HSE run on HfTa₂N₄ (Cmcm) finished: bandgap calculated with spin–orbit coupling (SOC) = 0.00 eV
HSE run on Cu₂InSe₂S (Cc) finished: bandgap calculated with spin–orbit coupling (SOC) = 0.00 eV
HSE run on AgTe₂ (P6₃/mmc) finished: bandgap calculated with spin–orbit coupling (SOC) = 0.00 eV
HSE run on Ca2RhIr3As4 (P-4m2) finished: bandgap calculated with spin–orbit coupling (SOC) = 0.00 eV
HSE run on Ge2Te2S (Cmc21) finished: bandgap calculated with spin–orbit coupling (SOC) = 0.00 eV
HSE run on Rb4SrCd3F12 (Im-3m) finished: bandgap calculated with spin–orbit coupling (SOC) = 5.76 eV
HSE run on CaNiIO₆ (P312) finished: bandgap calculated with spin–orbit coupling (SOC) = 2.20 eV
r²SCAN run on La₅Sn₂Sb (I4/mcm) finished: bandgap calculated with spin–orbit coupling (SOC) = 0.00 eV
r²SCAN+U run on NpAm₆O₁₂ (R3̄) finished: bandgap calculated with spin–orbit coupling (SOC) = 0.00 eV
r²SCAN run on Pd₈Pt₂Bi (C2/m) finished: bandgap calculated with spin–orbit coupling (SOC) = 0.00 eV
r²SCAN run on MgIr (C2/m) finished: bandgap calculated with spin–orbit coupling (SOC) = 0.00 eV
HSE run on Rb9Au3O2 (P-3m1) finished: bandgap calculated with spin–orbit coupling (SOC) = 0.00 eV
r²SCAN run on Ca₂NiIr₃Ga₄ (P4̄m2) finished: bandgap calculated with spin–orbit coupling (SOC) = 0.00 eV
HSE run on La₄CTe₂S (P2/m) finished: bandgap calculated with spin–orbit coupling (SOC) = 0.00 eV
r²SCAN run on Sc₅Ru₄Sn (P4/mmm) finished: bandgap calculated with spin–orbit coupling (SOC) = 0.00 eV
r²SCAN run on Ca₄MgSn₃ (I4/mcm) finished: bandgap calculated with spin–orbit coupling (SOC) = 0.00 eV